Computed values

bilayer of PtSSe (S-Pt-Se from the bottom) on GaS with its upper layer shifted 5/6 of the cell's long diagonal from AbbA AbC stacking, sites lettered bottom to top, anions in capitals, strained to a common lattice, AbbA BcA at 1/3; r²SCAN+rVV10 (remark: not checked against measurements); energy relative to AbbA BcA stacking 53.75 meV per unit cell; interlayer spacing between the facing atomic planes 3.469 Å; electrostatic potential step (vacuum above minus below) 640.2 mV